At the r2SCAN with a full core hole level, an O atom (of a hydroxyl; neighbours Zn at 2.02 Å (which has 4 O), Zn at 2.03 Å (4 O), Zn at 2.08 Å (4 O); H at 0.997 Å; 1.0 Å from the defect) at interstitial H (charge +1; as a hydroxyl; nearest metals Zn at 2.3 Å, Zn at 2.4 Å, Zn at 2.6 Å, In at 2.8 Å and Zn at 3.0 Å) in amorphous In-Ga-Zn oxide (In:Ga:Zn = 5:1:3) (remark: such values missed their lab check; a learned potential made the glass) shows a change in oxygen K-edge X-ray absorption onset energy from that of the same atom without the defect of 2.15 eV and a defect-induced shift of the same atom's O K-edge absorption centroid of 0.97 eV.
At the r2SCAN+rVV10 level, the ligand transfer F* + Al(C2H5)3 → C2H5* + AlF(C2H5)2, which hands C2H5 to a top Zr atom (originally bonded to 5 F and 3 O) on ZrO2(-111) (monoclinic, fluorinated surface, 18.0 F/nm²) (A = 1.33 nm² per surface cell) (remark: the starting site has a lower form; the surface is metastable, as it has a lower form) shows a Bader atomic charge of the reacting zirconium atom in the transition-state structure of 2.64 e, a Bader atomic charge of the reacting fluorine atom in the transition-state structure of -0.84 e, a Bader atomic charge of the reacting aluminum atom in the transition-state structure of 2.41 e and a Bader atomic charge of the reacting carbon atom in the transition-state structure of -0.43 e.
At the DFT-r2SCAN level, a P monovacancy in gallium(III) phosphide (GaP) (overall spin moment 0 μB when the defect charge is +1, 1 μB when it is 0) (remark: one charge is never the lowest (negative U); this method missed its lab check) shows an ε(+/0) − E_v of 0.99 eV and an E_c − ε(+/0) of 0.86 eV.
According to RPBE on rescaled r2SCAN geometries, the Cl interstitial in dimolybdenum carbide (Mo2C) (#60) (ground-state interstitial configuration, 6 Mo + 3 C nearest neighbours of Cl, C host atoms displaced from ideal positions, HCl source with H2 by-product) (remark: not checked against measurements; the lowest interstitial has a host atom off its site, which may take a high barrier to reach; in the undisturbed crystal it would dissolve less, bind to vacancies more strongly and perhaps move faster) has a solution energy without ZPE correction of 6.25 eV and a solution energy E_sol with r²SCAN ZPE of 6.27 eV.
At the PW6B95-D3(BJ)//ωB97X-D3(BJ) level, the product complex of the gas-phase ligand exchange Cu(iPr-amd) + TiCl4 → CuCl + Ti(iPr-amd)Cl3 (singlet; iPr-amd: N,N'-diisopropylacetamidinate) (remark: not checked against measurements) shows a ΔH_298 with respect to the isolated reactants of -240.8 kJ mol⁻¹.
According to DFT-r2SCAN, an O atom (bonded to 3 Ga; 3.11 Å from the defect) at an O vacancy holding two H (charge 0; as two H on metals; the missing O was bonded to 2 Ga and 1 Zn; nearest metals Ga at 1.7 Å, Ga at 1.9 Å, Zn at 2.0 Å, Ga at 3.0 Å and Ga at 3.2 Å) in a-GaZnO (Ga:Zn = 5:1) (remark: not checked against measurements; a learned potential made the glass; with the core hole its sign may differ) has an initial-state ΔBE(O 1s) vs. the O mean in the defect-free film of -0.20 eV and an O 1s BE shift (initial state only, same atom, defective minus pristine) of -0.18 eV.
At the DFT-r2SCAN level, an O atom (bonded to 4 In; 2.86 Å from the defect) at an O vacancy (charge 0; the missing O was bonded to 3 In and 1 Ga; nearest metals In at 1.7 Å, Ga at 1.8 Å, In at 2.2 Å, In at 2.6 Å and Ga at 3.0 Å) in a-InGaO (In:Ga = 1:1) (remark: such values missed their lab check; a learned potential made the glass) shows a ¹⁷O quadrupole coupling constant (C_Q) of -3.16 MHz and an EFG asymmetry parameter η of 0.21.
According to DFT-HSE06, a Ga substitutional on Mg adjacent to a N substitutional on O in magnesia (MgO) (charge -1, spin 1/2, about C4v symmetry, nucleus: O with 5 Mg at 2.02 to 2.11 Å and 1 Ga at 2.22 Å, 2.22 Å from the atom with the most spin, mean of 4 alike) (remark: this charge is never the stable one) has a smallest-magnitude principal value of the ¹⁷O hyperfine tensor of -93.2 MHz, a principal component of A(¹⁷O) with the second-largest magnitude of -93.4 MHz, a ¹⁷O HFC principal value A_ii (greatest in magnitude) of -120 MHz and a core contribution to the ¹⁷O Fermi contact term of 5.30 MHz.